First-principles data

Within r²SCAN with spin–orbit coupling, Bi2Pd4Sb2Zr3 in #121 is found to have a depth of the split-off band below the valence-band maximum of 0.19 eV, a spin splitting of the valence band of 9 meV, an α (VB spin splitting) of 0.17 eV Å, a spin splitting of the conduction band of 4 meV and a coefficient α of the linear-in-k spin splitting in the conduction band of 0.14 eV Å.